CuAgGa4 (P4/mmm), (100) surface plane, outermost layer a half-occupied layer of AgGa2, subsurface CuGa2 by r2SCAN => specific surface energy 0.91 J/m^2
CaTi5O11 (Pnma), (010) surface, ending in O over O and Ti2O by r2SCAN => specific surface energy 0.57 J/m^2
euclase (BeAlSiO4(OH)), (001) surface plane, outermost layer H, subsurface a half-occupied layer of O, BeO (out of BeSiO2), a half-occupied layer of Al, SiO (out of BeSiO2), a half-occupied layer of O, O and H by r2SCAN => specific surface energy 1.89 J/m^2
KNa2CuO2 (I4mm), (100) surface plane, outermost layer KNa2CuO2, subsurface KNa2CuO2 by r2SCAN => specific surface energy 0.49 J/m^2
CsTaB2O6 (Pmn21), (110) surface plane, outermost layer O (out of BO2), subsurface BO (out of BO2) and 2 O by r2SCAN => specific surface energy 0.89 J/m^2
Zr5AlPb3 (P63/mcm), (0001) surface plane, outermost layer a half-occupied layer of Zr2Al, subsurface Zr3Pb3 by r2SCAN => specific surface energy 1.54 J/m^2
RhPtIn4 (P4/mmm), (101) surface, ending in 2 In over RhPt by r2SCAN => specific surface energy 0.89 J/m^2
molybdenum (Mo), (100) surface plane, outermost layer a half-occupied layer of Mo, subsurface Mo by r2SCAN => specific surface energy 3.37 J/m^2; vs experiment: Mo (Im-3m): mean surface energy = 1.96 J/m² (solid at melting point)
ordered Sr0.2Ca0.8O (C2/m), (31-2) surface plane, outermost layer SrCa4O5, subsurface SrCa4O5 by r2SCAN => specific surface energy 0.73 J/m^2
SrPtZn (Pnma), (001) surface plane, outermost layer Zn, subsurface Pt by r2SCAN => specific surface energy 0.93 J/m^2
SrCdGe (Pnma), (101) surface plane, outermost layer SrGe, subsurface Sr by r2SCAN => specific surface energy 0.67 J/m^2
scheelite gadolinium vanadate, (001) surface plane, outermost layer 2 O, subsurface GdV by r2SCAN => specific surface energy 0.82 J/m^2
Sc2WMn3 (C2/m), (20-1) surface plane, outermost layer a half-occupied layer of W, subsurface Sc by r2SCAN => specific surface energy 2.16 J/m^2
Dy3InS6 (Pnnm), (100) surface, ending in S over half a plane of Dy, DyS and 2 S by r2SCAN => specific surface energy 0.56 J/m^2
monoclinic lanthanum tantalate, (001) surface plane, outermost layer O, subsurface La by r2SCAN => specific surface energy 1.08 J/m^2
ordered ScTe0.75Se0.25 (Cmmm), (110) surface plane, outermost layer a half-occupied layer of Te, subsurface Sc by r2SCAN => specific surface energy 0.79 J/m^2
Th2Ag (I4/mcm), (110) surface plane, outermost layer a half-occupied layer of Ag, subsurface Th by r2SCAN => specific surface energy 1.25 J/m^2
CaIr3Si7 (R-3c), (0001) surface plane, outermost layer a half-occupied layer of Ca, subsurface 3 Si by r2SCAN => specific surface energy 1.68 J/m^2
melilite-type Ca2BeSi2O7, (101) surface plane, outermost layer O, subsurface Ca, 2 O, Si and BeO by r2SCAN => specific surface energy 1.13 J/m^2
ordered CdTe0.25Se0.75 (P-43m), (210) surface plane, outermost layer a half-occupied layer of Se, subsurface Cd by r2SCAN+rVV10 => specific surface energy 0.65 J/m^2
1T-silicon ditelluride, (01-13) surface plane, outermost layer Te, subsurface Si by r2SCAN+rVV10 => specific surface energy 0.18 J/m^2
Ca3PdAg2 (P4/mmm), (101) surface, ending in CaAg over CaPd by r2SCAN => specific surface energy 0.82 J/m^2
RbBaPS4 (Pnma), (101) surface plane, outermost layer Rb, subsurface 2 S by r2SCAN+rVV10 => specific surface energy 0.33 J/m^2
FeF3 (Pm-3m), (110) surface, ending in half a plane of FeF over 2 F by r2SCAN+U => specific surface energy 0.51 J/m^2
Ta5Mn (P4/mmm), (001) surface, ending in half a plane of Mn over Ta by r2SCAN => specific surface energy 3.21 J/m^2
Ba3MnSb2O9 (C2/c), (021) surface, ending in BaO over half a plane of Mn and Ba2O6 by r2SCAN+U => specific surface energy 0.98 J/m^2
K3GeO3(NH2) (P-1), (010) surface plane, outermost layer K, subsurface H by r2SCAN => specific surface energy 0.37 J/m^2
Ir2Al5 (P63/mmc), (10-11) surface plane, outermost layer a half-occupied layer of Al, subsurface Al and 2 Ir by r2SCAN => specific surface energy 1.84 J/m^2
SrIrGa (P4/nmm), (001) surface, ending in Sr over Ga by r2SCAN => specific surface energy 0.28 J/m^2
NiSb2 (Pnnm), (101) surface, ending in Sb over Ni by r2SCAN => specific surface energy 0.62 J/m^2
MgIrPdSn (F-43m), (110) surface plane, outermost layer MgIrPdSn, subsurface MgIrPdSn by r2SCAN => specific surface energy 1.04 J/m^2
V5As4 (I4/m), (100) surface plane, outermost layer As, subsurface V by r2SCAN => specific surface energy 1.22 J/m^2